DFT results

Compound & Symmetry & Case & Theory & Remark & Result \\
\hline
alpha-Sr2VO4 & - & - & r²SCAN-L & - & N(E) within ~0.4 eV of E_F 0.284 states/eV per atom; spin polarization P close to the Fermi level 88.86 %; maximum local spin moment 0.936 μB \\
ordered InAs0.4Sb0.6 & No. 12 & (110) surface, film 7.8 angstroms in thickness & r²SCAN & doubtful: it includes the strain energy of another functional's geometry & γ_surf 0.34 J/m^2 \\
RbSrCl3 & Pnma & (001) surface, 7.6 Å film & PBEsol & - & CBM depth below vacuum 2.02 eV \\
ordered Cd0.25Zn0.75S0.5Te0.5 & No. 115 & substitutional I on the Te site, substitution level 1/8 & r²SCAN & - & a-axis length 4.156 Å; c 11.87 Å; average distance from the dopant site to its 4 nearest neighbors 2.914 Å; relative change in mean atomic volume 1.795 % \\
AgNCO & No. 148 & substitutional Co on the Ag site, x_Co = 8.33% & BEEF-vdW & - & theoretical widest gap in the density of states around E_F 1.061 eV; theoretical E_gap (HOMO-LUMO) 1.061 eV \\
Ge6SnSe8 & - & neutral Se vacancy (next to 2 Ge and 1 Sn) in a sheet, 30-atom cell, from the pure elements & r²SCAN & doubtful: it includes the strain energy of another functional's geometry & energy of formation 1.38 eV \\
Fe2Ge3 & No. 116 & neutral vacancy on the Fe sublattice (site 2 of 3), 40-atom host supercell & HISS & doubtful: the run may have ended in a false, metastable or unconverged electronic or spin state & theoretical E_gap (HOMO-LUMO) 0.000 eV \\
La3In3Ga & No. 2 & neutral interstitial N, 28-atom host supercell & r²SCAN & - & maximum host-atom displacement Δr_max 0.422 Å \\
ScPt2Zn & No. 119 & - & WC & - & N(E) within ~0.2 eV of E_F 0.339 states/eV per atom; mean carrier speed at the Fermi energy 5.737 10⁵ m/s \\
YAgSe2 & No. 164 & - & r²SCAN+D3(BJ)-ATM & - & formation enthalpy -1.43 eV/atom \\
Sr2Cu4AsSb3 & P-4m2 & neutral Sb-on-Cu antisite (site 2 of 3), 30-atom cell, from the pure elements & r²SCAN & - & energy of formation 1.94 eV \\
tetragonal SiS2 & - & substitutional Li on the Si site, substitution level 1/8 & HSE06 & - & theoretical E_gap (HOMO-LUMO) 1.727 eV; total spin magnetic moment of the cell 1 μB; maximum local spin moment 0.266 μB \\
CaAu2GaAl & No. 129 & (100) surface, film 4.3 angstroms in thickness & rev-vdW-DF2 & doubtful & N(E) within ~0.2 eV of E_F 0.473 states/eV per atom \\
Pt8Ag & No. 139 & - & r²SCAN & - & N(E) within ~0.4 eV of E_F 1.008 states/eV per atom \\
trigonal K2GeF6 & - & - & SevenNet-0 (machine-learned potential) & - & G_Hill 10.15 GPa; modulus of elasticity (Hill average) 26.98 GPa; elastic modulus C11 57.94 GPa; elastic modulus C12 21.03 GPa; elastic modulus C13 12.75 GPa; elastic modulus C33 36.54 GPa \\
RbO4Br & No. 62 & (100) surface, film 14.1 angstroms in thickness & PBEsol+D3(BJ) & - & theoretical energy gap 3.59 eV \\
YZrZn2 & No. 225 & substitutional La on the Y site, substitution level 1/8 & vdW-DF3-opt1 & doubtful: it includes the strain energy of another functional's geometry & substitution energy E_sub 0.56 eV \\
IrPtNi3Al5 & P4mm & (110) surface, 8.2 Å film & r²SCAN & - & average nearest-neighbor distance 2.464 Å; slab thickness between the outermost nuclei 6.771 Å; shortest interatomic contact 2.352 Å \\
Ag4CuIn & No. 123 & (110) surface, film 6.3 angstroms in thickness & r²SCAN & doubtful & N(E) within ~0.2 eV of E_F 0.467 states/eV per atom \\
SrRh2B2N & No. 139 & neutral vacancy on the B sublattice, 30-atom host supercell & r²SCAN+SOC & - & N(E) within ~0.4 eV of E_F 0.461 states/eV per atom \\
Mg3Rh3Ge & No. 166 & substitutional In on the Mg site, substitution level 1/12 & r²SCAN+rVV10 & - & N(E) within ~0.4 eV of E_F 0.242 states/eV per atom \\
Pd2NiAu & No. 123 & - & r²SCAN & - & N(E) within ~0.2 eV of E_F 0.742 states/eV per atom; mean carrier speed at the Fermi energy 3.863 10⁵ m/s; spin polarization P close to the Fermi level -66.37 %; maximum local spin moment 1.105 μB \\
Co3GaAl2In & C2/m & - & OFR2 & - & N(E) within ~0.4 eV of E_F 0.487 states/eV per atom; spin polarization P close to the Fermi level 12.97 %; maximum local spin moment 0.379 μB \\
ordered Hf0.5Ti0.5S1.25Se0.75 & No. 6 & substitutional Bi on the Se site (site 1 of 3), substitution level 1/6 & rVV10 & - & N(E) within ~0.4 eV of E_F 0.372 states/eV per atom \\